Computed values

α-cristobalite SiO2(101) with 4.9 single silanols per nm², band of the C-H stretch of CH bonded to two C and Ir (4 modes per cell) at the reacting site after the step O-H* + Ir(MeCp)(chd) → O-Ir(chd)* + MeCpH (chd = 1,3-cyclohexadiene), 1.6 nm² cell / rev-vdW-DF2 (remark: the product may have lower forms) / average length of the stretching bonds: 1.095 Å